D019 MoCo$_3$ [P6$_3$/mmc]
functional: HSE12s
D(E) averaged from about 0.4 eV below to about 0.4 eV above E$_F$: 0.489 states/eV per atom
spin polarization near the Fermi level: -7.23 %
highest spin moment of any atom: 2.103 μ_B

HfTiNi2Si8 [P1]
functional: DFT-HSE06
D(E) averaged from about 0.4 eV below to about 0.4 eV above E$_F$: 0.293 states/eV per atom